DFT results

When Se4Br2 [C2] is calculated with diffusion Monte Carlo on cohesion (with LDA's fixed nodes, against r2SCAN+rVV10), the DMC correction to E_coh is -0.24 eV atom⁻¹. When Ga2RuO6 [P42/mnm] is calculated with r2SCAN+rVV10, the formation enthalpy is -1.55 eV atom⁻¹.